Calculated properties

| Compound | Space group | System | Theory | Result |
|---|---|---|---|---|
| In<sub>3</sub>SbTe<sub>2</sub> (indium antimony telluride) | Immm, #71 | - | PBEsol | lowest optical phonon at the zone centre (negative if imaginary) 42.78 cm⁻¹ |
| In<sub>6</sub>O<sub>12</sub>Sr<sub>4</sub>Te | I-43m, #217 | - | PBEsol | lowest optical phonon at the zone centre (negative if imaginary) 28.66 cm⁻¹; birefringence (extraordinary less ordinary index) 0.000 |
| Mn3CoSn8 | P422 | - | r2SCAN | lowest optical phonon at the zone centre (negative if imaginary) 62.17 cm⁻¹ |
| Ge3Si6C | Cm | -3% uniaxial strain along [001] | MACE-MPA-0 (machine-learned potential) | lowest optical phonon at the zone centre (negative if imaginary) 94.99 cm⁻¹ |